Computed values

compound; method; remark; minimum Co(ads)-Co(surf) bond distance [Å]; nearest surface Al distance from adsorbate Co [Å]; nearest surface Co distance from adsorbate C [Å]; nearest surface Al distance from adsorbate C [Å]; nearest surface Co distance from adsorbate H [Å]; nearest surface Al distance from adsorbate N [Å]
Co(CH3CH(CH2)NC(CH3)NCH(CH3)CH3)* on Al/Co-terminated CoAl(110); rev-vdW-DF2; the program warned about an electronic state; 2.16; 2.55; 2.04; 2.48; 1.69; 1.95